DFT results

The reaction O-H* + Hf(NMe2)4 → O-Hf(NMe2)3* + HNMe2 (Hf(NMe2)4 = tetrakis(dimethylamido)hafnium) at a full inhibitor layer of pinacolborane (bound by HBpin + H* → BC6H12O2* + H2; 3.3 per nm²), less one molecule per cell, on amorphous HfO2 with 6.7 OH per nm² (1.19 nm² cell) was studied in r²SCAN+rVV10 (remark: not checked against measurements; a surface atom is drawn up, over an unknown barrier; an unconfirmed saddle; one patch of a glass that a learned potential made), where its energy of the transition state with respect to the separated reactants equals 1.82 eV, its activation energy from the adsorbed state equals 2.74 eV and its ΔE‡ shift of the TS level by the inhibitor (inhibited − uninhibited, best site on each) equals 3.87 eV.